DFT results

According to HSE06 ΔSCF on r2SCAN+rVV10 geometries, an N atom (in C9H24HfN3; bonded to 2 C and Hf; accepting an H bond from O) of the adsorbed product of the step O-H* + Hf(NEtMe)4 → O-Hf(NEtMe)3* + HNEtMe on amorphous SiO2 with 4.1 OH per nm² (coverage 0.69 per nm²) (remark: not checked against measurements; one small patch, and a learned potential made the glass; the surface is metastable, as it has a lower form; the product may have lower forms) has a core-level N 1s binding-energy shift (relative to N bonded to 2 C and Hf in gaseous Hf(NEtMe)4) of 0.91 eV.